InGaAsBi (R3m, #160), neutral antisite bismuth on the arsenic sublattice (Bi_{As}), 28-atom cell; PBEsol; average nearest-neighbor outward relaxation at the defect site: 0.198 Å; maximum host-atom displacement: 0.225 Å
SnSiO4, (100) slab, about 9 Å thick (on the ordered crystal's own axes); r2SCAN+rVV10; ionisation energy: 7.80 eV
Ge3Si3N8 (P-6, #174), antimony at the germanium position (Sb_{Ge}), 1 in 6; PBEsol; a-axis length: 7.877 Å; c-axis lattice parameter: 3.039 Å; average distance from the dopant site to its 4 nearest neighbors: 2.045 Å
HfVO4 (Cmmm); PBE; density of states N(E) averaged over approximately E_F ± 0.4 eV: 0.424 states/eV per atom; spin polarization near the Fermi level: 98.55 %; highest spin magnetic moment among all atomic sites: 0.836 μ_B
Cs2Te (Pnma), (001) surface, 17.1 Å film; PET-MAD-S 1.6 (machine-learned potential); surface energy per unit area: 0.20 J m⁻²
Mo2Fe, (001) slab, about 13 Å thick ({110} on the underlying cubic axes); PBEsol; density of states N(E) averaged over approximately E_F ± 0.2 eV: 0.906 states/eV per atom; spin polarization near the Fermi level: 4.44 %; highest spin magnetic moment among all atomic sites: 2.233 μ_B
(11-20)-oriented iron palladium surface (R-3m, #166), 8.2 Å film; PBE; density of states N(E) averaged over approximately E_F ± 0.2 eV: 0.872 states/eV per atom
zinc-blende AlP (F-43m), (110) surface, 7.8 Å film; PBE; calculated lowest direct band-gap energy E_dir: 1.816 eV; vs observed: bulk AlP (F-43m): smallest direct gap 3.62 eV